First-principles data

Q: What does DFT-r2SCAN give for VCr₂B₂ (vanadium chromium boride) (P4/mbm)?
A: The volume is 9.1 Å³ per atom.

Task: estimate the DFT-r2SCAN result for intermetallic Y₅Ru₂Rh (I4/mcm).
Answer: volume 23.7 Å³ per atom